Simulation summary

ordered Sn0.75Si0.25O2 [No. 71] / GGA-PBEsol / minimum optical phonon frequency ω_min at the Γ point (imaginary modes negative): 98.48 cm-1 / ⟨ε_∞⟩: 4.428 / average lattice thermal conductivity at 300 K: 16.25 W/m·K / lattice thermal conductivity (κ_xx + κ_yy + κ_zz)/3 at 300 K with one isotope per element: 16.70 W/m·K / direction-averaged n(0): 2.104
Hg4ZnSSe4 [R3m] / r²SCAN / minimum optical phonon frequency ω_min at the Γ point (imaginary modes negative): 16.63 cm-1
Ga5InAs3Sb3 [No. 156], under biaxial strain of +2.4% in the (0001) plane, other dimensions fixed / N12 / minimum optical phonon frequency ω_min at the Γ point (imaginary modes negative): 33.54 cm-1
SnZrBa2O6 [No. 225] / PET-MAD-S 1.6+D3(BJ) (machine-learned potential) / minimum optical phonon frequency ω_min at the Γ point (imaginary modes negative): 91.23 cm-1 / average lattice thermal conductivity at 300 K: 9.349 W/m·K / lattice thermal conductivity (κ_xx + κ_yy + κ_zz)/3 at 300 K with one isotope per element: 9.466 W/m·K
K2GeBr4 [No. 12] / HSE / minimum optical phonon frequency ω_min at the Γ point (imaginary modes negative): -67.34 cm-1
AlGaBeSe4 [No. 82], +1.6% equibiaxial strain in (001) / HSE / minimum optical phonon frequency ω_min at the Γ point (imaginary modes negative): 96.04 cm-1
InPd3 [No. 221], under uniaxial strain of +1.6% in the [110] direction, other dimensions fixed / HSE / minimum optical phonon frequency ω_min at the Γ point (imaginary modes negative): 109.7 cm-1
K2HOCl [P21/m] / PBEsol+D3 / minimum optical phonon frequency ω_min at the Γ point (imaginary modes negative): 58.02 cm-1
Mg2IrPtCu4 [I4/mmm] / HSE / minimum optical phonon frequency ω_min at the Γ point (imaginary modes negative): 69.53 cm-1
KBaHgBi [F-43m] / GGA-PBEsol / minimum optical phonon frequency ω_min at the Γ point (imaginary modes negative): 38.81 cm-1 / birefringence n_∥ − n_⊥ relative to the optic axis: 0.000
trichloroborane (BCl3) [No. 176] / PBEsol+D3(BJ) / minimum optical phonon frequency ω_min at the Γ point (imaginary modes negative): 40.99 cm-1
In3Ga5P2As6 [R3m], +1.2% shear strain between [1-100] and [0001] / PET-OMAD-S (machine-learned potential) / minimum optical phonon frequency ω_min at the Γ point (imaginary modes negative): 24.41 cm-1
Al2InNi3 [No. 123] / GGA-PBEsol / minimum optical phonon frequency ω_min at the Γ point (imaginary modes negative): 105.5 cm-1 / basal-plane resistivity due to electron-phonon scattering at 300 K: 6.141 uOhm cm / c-axis electron-phonon resistivity at 300 K: 7.913 uOhm cm / EPC constant λ: 0.247 / mean free path of electrons at 300 K: 17.51 nm
Rb2K2Sr3CaAs4 [Fmm2] / MACE-MPA-0+D3(BJ) (machine-learned potential) / minimum optical phonon frequency ω_min at the Γ point (imaginary modes negative): 42.47 cm-1
Ti2S [No. 194] / GFN1-xTB (tight binding) / minimum optical phonon frequency ω_min at the Γ point (imaginary modes negative): 116.5 cm-1
GaCuPdIr [No. 216], +1% equibiaxial strain in (001) / GGA-PBEsol / minimum optical phonon frequency ω_min at the Γ point (imaginary modes negative): 140.7 cm-1